Computed values

Task: estimate the vdW-DF-cx result for BiBrF₂ [R3m].
Answer: net moment 0.0 μB/atom

Q: What does r²SCAN give for Rb₃AuGa₈ [I-4m2]?
A: The net moment is 0.0 μB/atom.

Q: What does r²SCAN give for HoScO3 [Pnma] (remark: 4f moments left out)?
A: The net moment is 0.0 μB/atom.

Q: What does r²SCAN give for SrLuS2 [R-3m]?
A: The net moment is 0.0 μB/atom.

Q: What does GGA-PBE give for NbCO₄ [Cmm2]?
A: The net moment is 0.0 μB/atom.

Task: estimate the r2SCAN+rVV10 result for Cd₃I₄Cl₂ [Pmmn].
Answer: net moment 0.0 μB/atom

Q: What does r²SCAN give for MgGa₂ [Pnma]?
A: The net moment is 0.0 μB/atom.

Q: What does r²SCAN give for BaMg₂S₃ [Cc]?
A: The net moment is 0.0 μB/atom.